First-principles data

amorphous InGaZnO4 of low density (5.24 g/cm³), O atom (bonded to 2 In, 1 Ga and 1 Zn at 1.90 to 2.26 Å), defect-free, quenched sample 5; r2SCAN (remark: such values missed their lab check; a learned potential made the glass); ¹⁷O QCC (C_Q): -2.17 MHz; EFG tensor asymmetry: 0.76